Computed values

When a R3̄m RbDyO₂ (101̄4)/Fd3̄m Si (110) junction, fit 3 is calculated with r²SCAN+rVV10 with HSE06 band edges (remark: 4f levels left out), the hole barrier from RbDyO₂ into Si is -1.81 eV and the electron barrier from Si into RbDyO₂ is 2.11 eV.

We ran r²SCAN+rVV10 on a P4̄m2 AlInP₂ (112) [zincblende (110)]/P4̄m2 CdZnTe₂ (100) [zincblende (110)] junction and found that its W_sep is 0.466 J/m², its shortest distance across the interface is 2.49 angstrom and its dipole potential step across the interface is 0.122 eV.

We ran r²SCAN+rVV10 with HSE06 band edges on Fm3̄m LaSe (100) on I4/mmm Ba₂ZrO₄ (001), fit 2 (remark: this method failed a lab check: a barrier's change between two metals on one substrate) and found that its φBn is 0.444 eV and its φBp is 4.17 eV.

When P6/mmm HfB2(10-11) on P6322 BaAl2O4(0001) is calculated with r²SCAN+rVV10 (remark: this method failed a lab check: work of separation), the W_sep is 1.99 J/m².